{"compound": "triclinic BaAgCd2F8", "space_group": "P-1", "method": "r²SCAN", "distance to the next valence band of its spin [eV]": 0.75}
{"compound": "monoclinic Hg3PuSe2Cl6", "space_group": "C2/m", "method": "r²SCAN+rVV10", "distance to the next valence band of its spin [eV]": 0.06}